compound & symmetry & functional & result \\
\hline
VSnCaF6 & P-31c & r²SCAN+U & mean Bader charge (Ca) 1.68 e; mean Bader charge (Sn) 1.69 e; mean Bader charge (V) 1.61 e; mean Bader charge (F) -0.83 e \\
NpSe2BrCl & P-1 & r²SCAN+rVV10 & mean Bader charge (Np) 2.00 e; mean Bader charge (Se) -0.36 e; mean Bader charge (Br) -0.61 e; mean Bader charge (Cl) -0.67 e \\
La2MgPd & P4/mmm & r2SCAN & mean Bader charge (La) 1.06 e; mean Bader charge (Mg) -0.46 e; mean Bader charge (Pd) -1.67 e \\
SnPtSb & P21/c & r2SCAN & mean Bader charge (Pt) -1.06 e; mean Bader charge (Sn) 0.70 e; mean Bader charge (Sb) 0.35 e \\